First-principles data

Compound; Theory; Remark; Thermochemical reaction threshold ΔE(0 K) [eV]
the gas-phase dissociative electron attachment e⁻ + GaMe2(SiCl3) → GaMe2⁻ + SiCl3; B2GP-PLYP-D3(BJ)//ωB97X-D3(BJ); not checked against measurements; 2.21
the gas-phase dissociative electron attachment e⁻ + Ir(O)H → IrO⁻ + H; ωB97M-V//ωB97X-D3(BJ); not checked against measurements; 1.08